Calculated properties

Calculations on O_i near the a-Al2O3/a-InGaZn4O7 interface (4.4 Å into the amorphous Al2O3 from interface 1, bonded to 3 Al at charge +2, bonded to 4 Al at charge -2) with HISS (remark: one site in one model; the defect moves or rebonds away from this site; its depth differs with its charge; the same calculation in HSE06 missed its lab check) yield a (+1/0) charge transition level above the a-InGaZn4O7 VBM of 1.27 eV.
Calculations on C_i near the a-HfO2/a-InGaZn4O7 interface (1.1 Å into the amorphous InGaZn4O7 from interface 2, bonded to 3 O at charge +4, bonded to 1 In + 2 O at charge 0) with TASK (remark: one site in one model; a metastable level in HSE06; its depth differs with its charge; the same calculation in HSE06 missed its lab check) yield a (+3/+2) charge transition level above the a-InGaZn4O7 VBM of 1.03 eV.